Compound & Space group & Case & Functional & Al-O bond length (4 nearest O atoms) [Å] & Al–O stretching force constant for the 4 nearest O neighbors [eV/Å²] \\
\hline
wurtzite ZnO & P63mc & Al on Zn's site, charge +1 & r2SCAN meta-GGA & 1.79 & 11.9 \\